Calculated properties

We ran PBEsol ΔSCF on r²SCAN+rVV10 geometries on a Si atom (in C4H12NO3Si; bonded to H, O and N, and to O of the surface) of the adsorbed product of the step O-SiH2(NHtBu)* + O3 → O-SiH(NHtBu)(OOOH)* (earlier: SiH2(NHtBu)2 binds at O-H and loses NHtBu as tBuNH2) on α-cristobalite SiO2(101) with 4.9 single silanols per nm² (coverage 0.61 per nm²) (remark: its lab check passed, but had no case like this; the product may have lower forms) and found that its Si 2p3/2 BE (vs. E_vac of the adsorbate-free surface, one-point calibration to experiment) is 107.69 eV and its ΔBE(Si 2p3/2) vs. the substrate peak is -0.71 eV.
When the reaction Si-C + HCl → Si-Cl + H-C of one molecule with one Si-C bond in Si40O40N18C10H14 model of amorphous SiOCN with 11 at.% hydrogen (bond length 2.03 Å, one bond selected for a low transition-state energy, attacked Si (CN: 1 O, 1 N, 2 C), leaving C (CN: 4 Si) at 99°, 115° and 116° to the Si–C bond) is calculated with PBE0-D3(BJ) on r²SCAN+rVV10 geometries (remark: the glass is a bond-switching model), the calculated HOMO–LUMO gap at Γ of the initial molecule-free cell is 6.04 eV, the calculated Eg (supercell, Γ, pre-reaction complex) is 6.05 eV and the calculated Eg(Γ) of the product cell is 6.03 eV.
We ran r2SCAN on a near-interfacial O_i defect in the SiO2-on-4H-SiC(11-20) structure (1.7 Å into the 4H-SiC from interface 2, bonded to 3 Si at charge +2, bonded to 1 C + 1 Si at charge -2, Fermi level at the VBM of 4H-SiC, against O2 molecules) (remark: one site in one model; includes a wider rearrangement of the stack; the defect moves or rebonds away from this site; not converged with the cell's size; not checked against measurements) and found that its ΔEf, charge state +2 is -2.72 eV.
When dissolved Au in RhAl (space group Pm-3m) (rich limits set by the pure elements or spontaneous vacancies, ignoring other compounds) is calculated with RPBE on r²SCAN geometries (remark: the same calculation in r2SCAN missed its lab check), the equilibrium activation energy for diffusion by the Al vacancy mechanism, relative to its most stable site (Rh-rich limit) is 2.44 eV and the equilibrium activation energy for diffusion by the Al vacancy mechanism, relative to its most stable site (Al-rich limit) is 5.51 eV.
When an O atom (bonded to 2 In and 2 Zn; 3.05 Å from the defect) at an O vacancy (charge 0; the missing O was bonded to 2 In and 2 Zn; nearest metals Zn at 1.7 Å, In at 1.9 Å, In at 2.3 Å, Zn at 2.3 Å and Zn at 2.9 Å) in amorphous In-Zn oxide (In:Zn = 1:5) is calculated with HSE06 on r²SCAN geometries (remark: such values missed their lab check; a learned potential made the glass; it may ionize in a larger cell), the ¹⁷O quadrupole coupling constant (C_Q) is 3.34 MHz.
We ran r²SCAN+rVV10 on a gain peak (mostly the C-H stretch of CH bonded to two C and Hf) in the infrared difference spectrum (after less before, reacting groups only, field normal to the surface, 20 cm-1 line width) of the step HfCp(NMe2)3 → Hf(C5H5)(NMe2)2* + NMe2* on clean Si(100)-p(2×2) with buckled dimers (lateral cell size 1.2 nm²) (remark: the product may have lower forms) and found that its harmonic vibrational frequency is 3148 1/cm.
We ran CCSD(T)//ωB97X-D3(BJ) on the process e⁻ + Sb(NCO)3 → Sb(NCO)2 + NCO⁻ (dissociative attachment, gas phase) (remark: not checked against measurements) and found that its thermochemical threshold at 0 K is -0.12 eV.
We ran r²SCAN-D4/SMD//B3LYP-D4 on oxidative attack of ClO⁻ on the Ge–H bond of the germanium model cluster GeH2(GeH3)-H in water (3 additional explicit water molecules, 1 M etchant, single-step oxidation) (remark: this method missed its lab check; the change with temperature is unreliable; B3LYP-D4 and ωB97M-V disagree, so the saddle may be misplaced; only the oxidant's O transfer was searched, and its Cl transfer may be much faster; ωB97M-V's barriers for Ge and SiGe are far above those from measured etch rates) and found that its log10 of the Eyring rate constant per bond (s⁻¹) at 80 °C and 1 M etchant is -0.3.
We ran r²SCAN ΔSCF on r²SCAN+rVV10 geometries on a C atom (in CH3; bonded to 3 H, and to Pt of the surface) of reacted SiMe3(NHSiMe3) (split into C5H16NSi2 (on Pt) and CH3 (on Pt)) on bare Pt(111) (coverage 0.94 per nm²) (remark: not checked against measurements; other products may be lower) and found that its core-level C 1s binding-energy shift (relative to C bonded to 3 H and Si in gaseous SiMe3(NHSiMe3), after adding the adsorbate-free surface's work function) is -0.57 eV, its initial-state part of the C 1s shift (relative to C bonded to 3 H and Si in gaseous SiMe3(NHSiMe3), after adding the adsorbate-free surface's work function) is 2.40 eV and its final-state (screening) part of the C 1s shift (relative to C bonded to 3 H and Si in gaseous SiMe3(NHSiMe3), after adding the adsorbate-free surface's work function) is -2.97 eV.
We ran r2SCAN on vacancy-mediated Ir diffusion in Ta2AlC (space group P6_3/mmc) (substitutional on the Al site, paired with V_Al) (remark: this method missed its lab check) and found that its extrinsic diffusion activation energy (fixed vacancy concentration) is 0.98 eV.
When a surface F atom (bonded to Zn, and to Mo of the adsorbate; 0.1 Å below the adsorbate-free surface's top heavy atom) beside intact adsorbed MoO2Cl2 on fluorinated hexagonal (wurtzite) ZnO(10-10) with a surface F density of 11.9 nm⁻² (adsorbed at an areal density of 0.75/nm²) is calculated with HSE06 ΔSCF on r²SCAN+rVV10 geometries (remark: its lab check passed, but had no case like this; the surface is metastable, as it has a lower form; partly dissociated, with a bond stretched by over 18%; at best metastable, as a reacted form is lower; a bond of the surface opens), the F 1s BE (vs. E_vac of the adsorbate-free surface, one-point calibration to experiment) is 691.54 eV.
We ran HSE06 ΔSCF on r²SCAN+rVV10 geometries on a Sn atom (in C6H18N3Sn; bonded to 3 N, and to 2 O of the surface) of the adsorbed product of the step O-H* + Sn(NMe2)4 → O-Sn(NMe2)3* + HNMe2 on hydroxylated monoclinic HfO2(-111), with 2.3 terminal OH and 2.3 bridging OH per nm² (coverage 0.76 per nm²) (remark: its lab check passed, but had no case like this; its calibration, in a metal, may not carry over; the product may have lower forms) and found that its Sn 3d5/2 BE (vs. E_vac of the adsorbate-free surface, one-point calibration to experiment) is 491.50 eV.
We ran optB88-vdW//rev-vdW-DF2 on the reaction Al(acac)I2* → Al(acac)I* + I* on Al-terminated NiAl(100) (acac: acetylacetonate) (remark: the same calculation in rev-vdW-DF2 missed its lab check; the barrier may be too low, as DFT didn't follow the whole path) and found that its ETS − EIS, with the adsorbed reactant as initial state is 0.36 eV and its transition-state energy referenced to the vapor-phase reactant is -3.52 eV.
When a Zn atom (neighbours O at 1.96, 1.98 and 2.05 Å; H at 1.58 Å; nearest metal Zn at 2.87 Å; 1.58 Å from the defect) at interstitial H (charge -1; as H on metal; nearest metals Zn at 1.6 Å, In at 2.2 Å, Zn at 2.6 Å, Ga at 2.7 Å and Ga at 3.1 Å) in amorphous phase of In-Ga-Zn-O with 1:3:6 cation stoichiometry is calculated with HSE06 on r²SCAN geometries (remark: such values missed their lab check; a learned potential made the glass; usually not the lowest form at this charge; includes a lasting rearrangement of the glass), the ⁶⁷Zn quadrupolar coupling constant C_Q is 25.2 MHz and the asymmetry parameter η of the electric field gradient tensor is 0.52.
When Rh on Ni's site in NiSi (space group Pnma) is calculated with r2SCAN, the Bader charge on Rh is -1.19 e, the local magnetic moment on Rh is 0 μ_B, the relaxation volume is 4.7 Å^3, the nearest Rh–Si separation is 2.32 Å and the nearest Rh–Ni separation is 2.66 Å.
When vanadium (V, which isn't a vacancy) on Sn's site in rutile SnO2 (space group P42/mnm) (net spin 1 μB at charge 0 and 2 μB at charge -1) is calculated with HISS (remark: such barriers missed their lab check, and real ones can be far lower), the classical thermal barrier for electron capture from the 1D configuration-coordinate model, starting charge state 0 is 0.01 eV, the Marcus electron-capture barrier, q = 0 is 0.01 eV, the classical barrier for hole capture at charge state -1 (configuration-coordinate diagram) is 0.97 eV and the nonradiative hole capture barrier in the Marcus approximation, charge state -1 before capture is 0.91 eV.